{"formula": "FeLa2MgSe3S3", "sg": "R3, rhombohedral", "xc": "MACE-MPA-0 (machine-learned potential)", "aggregate shear-wave velocity VS [km s⁻¹]": 1.477, "Debye temperature from elastic constants [K]": 176.6}
{"formula": "Na2ThAg2Se4", "sg": "C2/m", "xc": "DFT (PBEsol)", "aggregate shear-wave velocity VS [km s⁻¹]": 1.468, "Debye temperature from elastic constants [K]": 169.3}
{"formula": "Ga4Ta3NbO16", "sg": "C2", "xc": "MACE-MPA-0 (machine-learned potential)", "aggregate shear-wave velocity VS [km s⁻¹]": 3.230, "Debye temperature from elastic constants [K]": 483.7}
{"formula": "Al6Rh3Co2Ru", "sg": "Pmm2, orthorhombic", "xc": "DFT (PBEsol)", "aggregate shear-wave velocity VS [km s⁻¹]": 4.014, "Debye temperature from elastic constants [K]": 571.3}
{"formula": "Ta10BiSb", "sg": "C2/m", "xc": "SevenNet-l3i5 (machine-learned potential)", "remark": "doubtful: it relaxed to a cell whose proportions differ from the given one's by over 8%", "aggregate shear-wave velocity VS [km s⁻¹]": 1.172, "Debye temperature from elastic constants [K]": 149.1}
{"formula": "HgCd4Te5", "sg": "Cm, monoclinic", "xc": "DFT (PBEsol)", "aggregate shear-wave velocity VS [km s⁻¹]": 1.505, "Debye temperature from elastic constants [K]": 155.1}
{"formula": "V2NiMnO7", "sg": "C2, monoclinic", "xc": "PET-OMat-S (machine-learned potential)", "remark": "not the ground state", "aggregate shear-wave velocity VS [km s⁻¹]": 3.134, "Debye temperature from elastic constants [K]": 448.8}
{"formula": "Ba4H4Se4I3Br", "sg": "Cm, monoclinic", "xc": "PET-OMat-S (machine-learned potential)", "aggregate shear-wave velocity VS [km s⁻¹]": 1.099, "Debye temperature from elastic constants [K]": 111.4}
{"formula": "Cu2NiCo", "sg": "C2/m, monoclinic", "xc": "PET-OMat-S (machine-learned potential)", "aggregate shear-wave velocity VS [km s⁻¹]": 2.553, "Debye temperature from elastic constants [K]": 380.0}
{"formula": "In2Al2PSb3", "sg": "Cmm2", "xc": "MACE-MPA-0 (machine-learned potential)", "aggregate shear-wave velocity VS [km s⁻¹]": 2.207, "Debye temperature from elastic constants [K]": 236.2}
{"formula": "In4AgCuAs2Te4", "sg": "C222, orthorhombic", "xc": "PET-OMat-S+D3(BJ) (machine-learned potential)", "aggregate shear-wave velocity VS [km s⁻¹]": 1.734, "Debye temperature from elastic constants [K]": 185.4}
{"formula": "V3B2", "sg": "Cmcm, orthorhombic", "xc": "DFT (PBEsol)", "aggregate shear-wave velocity VS [km s⁻¹]": 4.158, "Debye temperature from elastic constants [K]": 637.1}